| crystal | symmetry | method | result |
|---|---|---|---|
| TiNb₄Te₈ | #194 | HSE06 | maximum absolute site-projected moment within Ti spheres 0.88 μ_B |
| RbBiCrI₆ | #5 | HSE06 | maximum absolute site-projected moment within Cr spheres 3.71 μ_B |
| (NH₄)₂CuCl₄·2H₂O | #136 | HSE06 | maximum absolute site-projected moment within Cu spheres 0.75 μ_B |
| Gd2Mn2O7 | Fd-3m | HSE06 | maximum absolute site-projected moment within Gd spheres 6.82 μ_B; maximum absolute site-projected moment within Mn spheres 2.74 μ_B |